Calculated properties

crystal & case & method & remark & forward barrier from the adsorbed state [eV] & transition-state energy relative to the separated reactants [eV] & E(TS) − E(adsorbed products) [eV] & overall E$_{a}$ (max. rise from any state to a later state, incl. desorption) [eV] \\
\hline
hydroxylated α-cristobalite SiO$_{2}$(101) (single silanols, 4.9 OH/nm²) & reaction O-SiHCl2* + N2O → O-SiCl2(OH)* + N2 (oxidant's insertion; following O-H* + SiHCl3 → O-SiHCl2* + HCl; the grafted Si is bonded to one O of the surface), 1.63 nm² supercell & HSE06-D3(BJ)//r2SCAN+rVV10 with a CCSD(T) cluster correction & not checked against measurements & 2.10 & 1.85 & 6.40 & 2.10 \\